{"formula": "Ba2Au5Zn5", "sg": "Amm2", "xc": "r2SCAN", "elastic tensor component C44 [GPa]": 19.1, "elastic tensor component C55 [GPa]": 26.7, "elastic tensor component C66 [GPa]": 25.0}
{"formula": "BaHf4N6", "sg": "Cmcm", "xc": "r2SCAN", "elastic tensor component C44 [GPa]": 123, "elastic tensor component C55 [GPa]": 87.0, "elastic tensor component C66 [GPa]": 94.4}